{"formula": "GaN(11-20) surface without adsorbates", "case": "neutral O atom on N's site, 1.14 nm² cell", "xc": "r2SCAN+rVV10", "remark": "the dopant has lost some of that site's bonds", "mean length of the O atom's bonds to the host (in the second atomic layer) [Å]": 1.94}